{"compound": "Gd(SH)S", "space_group": "P21/c", "method": "HSE06", "theoretical band gap [eV]": 3.23}
{"compound": "Al7Ga8InAs8P8", "space_group": "P1", "method": "r2SCANh", "theoretical band gap [eV]": 2.05}
{"compound": "SnZnAg2Te4", "space_group": "I-4", "method": "HSE06", "theoretical band gap [eV]": 0.88}
{"compound": "ordered CdSe0.75S0.25", "space_group": "Pmn21", "method": "HSE06", "theoretical band gap [eV]": 1.72}
{"compound": "Sr4RhO6", "space_group": "R-3c", "method": "HSE06", "theoretical band gap [eV]": 1.47}
{"compound": "Al2CuAgO4", "space_group": "P-6m2", "method": "HSE06", "theoretical band gap [eV]": 2.34}
{"compound": "Mg18Hg17GeS36", "space_group": "C2", "method": "r2SCANh", "theoretical band gap [eV]": 1.15}
{"compound": "MgCa2O3", "space_group": "P-3m1", "method": "HSE06", "theoretical band gap [eV]": 5.74}